Simulation summary

Compound, Symmetry, Case, Theory, Remark, Result
BeTe, "F-43m, #216", "in shear on (111) along [11-2], other stresses relaxed", r2SCAN, -, strain normal to the shear plane at 21% shear strain 0.5 %; strain normal to the shear plane at 24.5% shear strain 0.5 %; strain normal to the shear plane at 28% shear strain 0.5 %; strain normal to the shear plane at 31.5% shear strain 0.4 %; strain normal to the shear plane at 35% shear strain 0.3 %; strain normal to the shear plane at 38.5% shear strain 0.2 %
Hf0.5Zr0.5O2 in the polar orthorhombic (Pca2₁) phase with anion-site N (3.12%) and compensating vacancies on 1.56% of the O sites, -, "clamped to the polar phase's (111) plane at +2% biaxial strain, in its own lowest orientation, one quasi-random Hf16Zr16O61N2 cell", PBEsol, not checked against measurements, "energy difference from the polar Pca2_1 film, E − E_film(Pca2_1) 0.0 meV per formula unit"
clean AlAs(001)-c(4×4)β, -, "reaction Sb2(g) → Sb2* (adsorption of a growth species), 1.28 nm² cell", HSE06-D3(BJ)//r2SCAN+rVV10, "a bond of the slab itself opens; includes a rearrangement of the surface; its k-points omit Γ, so the gap may be too wide", "calculated Eg (slab + adsorbed molecule) 1.40 eV; E_HOMO (vs. vacuum) of the slab with the adsorbed molecule -4.86 eV; lowest unoccupied state of the adsorbate-covered slab, relative to E_vac -3.46 eV"
reaction NiCl2* + SiCl3* → NiCl* + SiCl4* on Ni/Si-terminated NiSi(010) (axes b < a < c), -, -, optB88-vdW//rev-vdW-DF2, this method puts whole depositions too far uphill, reaction energy with each species adsorbed separately 0.64 eV
trigonally bonded (sp²) a-BN, -, "reaction B-N + HBr → B-Br + H-N of one molecule with one B-N bond, at one 1.44 Å bond picked as typical, with the attacked B bonded to 3 N, and the leaving N to 3 B at angles of 110° and 119° to the bond", PBE0-D3(BJ) on r2SCAN+rVV10 geometries, "barely checked against measurements; the glass is a bond-switching model; probably about 0.2 eV too low, to judge by coupled cluster on molecules; the highest of 3 saddles", transition-state energy relative to the gas-phase molecule and pristine glass 2.68 eV; transition-state energy above the molecule's lowest state beside the bond 2.32 eV
"Si(110), with one H on each top Si atom", -, "etch step (*Si)Si(OH)3 + H2O(g) → *SiH + Si(OH)4(g) (H2O breaking the last Si-Si back bond; once the site has reacted with 2 H2O), 1.25 nm² cell", r2SCAN+rVV10, -, change in outward dipole moment per cell from the initial surface to the transition state 0.09 e Å; net charge on the reacting O atom at the transition state from Hirshfeld population analysis -0.13 e; net charge on the reacting H atom at the transition state from Hirshfeld population analysis 0.13 e
bare hexagonal La2O3(0001), -, "band of the antisymmetric C-H stretch of CH3 bonded to Si (the lower in wavenumber of 2 such; 5 modes per cell) at the reacting site after the step SiMe3(NMe2) → SiMe3* + NMe2*, 1.2 nm² cell", r2SCAN+rVV10, such values missed their lab check in r2SCAN+rVV10; the product may have lower forms, harmonic vibrational frequency of the band's lowest mode 3052 1/cm; ω_harm (highest mode of the band) 3082 1/cm; harmonic wavenumber for polarization perpendicular to the surface 3079 1/cm; harmonic frequency ω as probed by a surface-parallel IR field 3063 1/cm
wurtzite AlN, P63mc, "P on Al's site, net spin 1 μB at charge +1 and 0 μB at charge 0, in a metastable form at charge +1", DD-r2SCAN, "one charge is never the lowest (negative U); such barriers missed their lab check, and real ones can be far lower", "classical electron capture barrier at charge +1 from the configuration coordinate diagram 0.22 eV; electron capture barrier from Marcus theory (initial charge state +1) 0.23 eV; ΔEb for hole capture, q = 0 (classical, from potential energy curves along the configuration coordinate) 2.35 eV; Marcus barrier for hole capture in charge state 0 0.64 eV"
the aqueous cleavage of the Si-C bond of Si(OH)2-CH2 in the ring Si(OH)2CH2(SiH2CH2)2 (a cluster model of SiC or SiCO) by HF, -, "3 further explicit waters, etchant at 1 mol/L, associative path", PBE0-D3(BJ)/SMD//B3LYP-D4, this method missed its lab check, "Gibbs free energy of the reactant complex relative to the separated reactants at 25 °C 16.8 kJ/mol; Gibbs free energy of the first transition state (Si-F bond formation and 2 H transfers) relative to the separated reactants at 25 °C 94.0 kJ/mol; relative Gibbs energy of the intermediate adduct (25 °C, separated reactants taken as zero) 78.0 kJ/mol; TS2 free energy relative to the reactants at infinite separation (Si-C breaking, transfer of 2 H, T = 25 °C) 166.4 kJ/mol; Gibbs energy ΔG of the post-reactive complex relative to the reactants at infinite separation (25 °C) -73.3 kJ/mol"
Ge, "Fd-3m, #227", "Na interstitial at the Lomer dislocation, Burgers vector 1/2⟨110⟩, line along ⟨110⟩, glide plane (001), core structure: 5/7 ring, one defect per 16.1 Å of line", dielectric-dependent r2SCAN hybrid on r2SCAN geometries, the same calculation in r2SCAN missed its lab check in Si; an electronic state is unsure; the crystal between the cell's cores is strongly sheared, binding energy to the dislocation in charge state +1 (positive = attractive) 1.31 eV
amorphous In-Zn oxide (In:Zn = 5:1), -, "O atom (neighbours In at 2.05 Å (which has 5 O), In at 2.21 Å (6 O), In at 2.21 Å (5 O)), defect-free, quenched sample 7, 1 eV broadening, energy scale calibrated to ZnO's measured peak", LAK with a full core hole on r2SCAN geometries, such values missed their lab check; a learned potential made the glass, "E_onset (O K-edge, σ = 0.25 Mb) 530.94 eV; spectral centroid Ec of the oxygen K-edge absorption in the range 528 to 548 eV 538.01 eV; position of the 1st of 4 absorption peaks at the O K edge 532.8 eV; hν at the 2nd of 4 O K-edge absorption maxima 536.3 eV; O K-edge XANES peak position (peak 3 of 4) 540.0 eV; X-ray absorption peak energy Ep (O K edge, 4th of 4 peaks) 543.5 eV"
[Ga(C7H4O3)(H2O)4]⁺ dissolved in water, -, "octahedral, singlet, ligand bound by 1 carboxyl O and 1 phenolic O; ligand, in any protonation state: salicylate", ωB97M-V/SMD//B3LYP-D4 with no outer waters, -, E(HOMO) -8.420 eV; LUMO eigenvalue (state may have diffuse character) 0.350 eV; implicit-solvent free energy of solvation -476.5 kJ/mol; dipole moment (origin at the center of mass) 24.16 D
pristine Ir(111), -, "ordered monolayer of the carboxylic acid C12H24O2 (R-COOH → RCOO* + ½ H2, R = undecyl), 4.49 molecules per nm², 2 per cell", rev-vdW-DF2, this kind of calculation missed its lab check; such changes were mostly too negative, coating-induced work function change -2.03 eV
amorphous In-Ga-Zn oxide (In:Ga:Zn = 1:1:2), -, "O atom (neighbours Ga at 1.81 Å (which has 4 O), Ga at 1.89 Å (4 O), Zn at 1.95 Å (4 O); 3.24 Å from the defect) at an O vacancy with one H 2.4 Å away (charge -1; as H on metal; the missing O was bonded to 1 In, 1 Ga and 2 Zn; the metals nearest to the vacant site are Zn at 1.5 Å, Zn at 1.6 Å, In at 2.0 Å, Ga at 3.0 Å and Ga at 3.6 Å)", HSE06 on r2SCAN geometries, "such values missed their lab check; a learned potential made the glass; it may ionize in a larger cell; metals trap two of the electrons, and in HSE06 such forms are almost never as stable as charge +1; includes a lasting rearrangement of the glass; the sign means little, as η is near 1", NQCC C_Q for ¹⁷O -4.66 MHz; EFG asymmetry parameter η 0.98
gas-phase protolysis TiCpCl3 + N2H4 → Ti(NH2NH)Cl3 + CpH, -, -, transition-state theory with Eckart tunneling on ωB97M-V//ωB97X-D3(BJ), this method missed its lab check on rates, base-10 logarithm of the high-pressure-limit probability of reaction per collision at 100 °C -19.8; base-10 logarithm of the high-pressure-limit probability of reaction per collision at 200 °C -17.1; base-10 logarithm of the high-pressure-limit probability of reaction per collision at 300 °C -15.2; base-10 logarithm of the high-pressure-limit probability of reaction per collision at 400 °C -13.9
W-O bond breaking by F⁻(aq) in WO3 modeled as a WO2(OH)-OWO2OH cluster, -, "4 further explicit waters, etchant at 1 mol/L, a path on which the metal first binds the new group", r2SCAN-D4/SMD//B3LYP-D4, "this method missed its lab check; includes the metal's uptake of water; the metal may hold too few waters; forms with a further bridge, which can be much lower, were left out", "Gibbs free energy of the reactant complex relative to the separated reactants at 25 °C -68.0 kJ/mol; Gibbs free energy of the first transition state (W-F bond formation and H transfer) relative to the separated reactants at 25 °C -60.4 kJ/mol; Gibbs energy change at 25 °C from the separated reactants to the first intermediate (bond uncleaved, metal bearing a new group other than water) -101.3 kJ/mol; Gibbs free energy change from the isolated reactants to the second transition state (hydrogen transfer) at 25 °C -65.7 kJ/mol; Gibbs energy of the 2nd intermediate with respect to the infinitely separated reactants at 25 °C (bond retained, new group other than water coordinated to the metal) -76.8 kJ/mol; Gibbs free energy change from the isolated reactants to transition state 3 (tungsten–oxygen bond scission) at 25 °C -61.6 kJ/mol"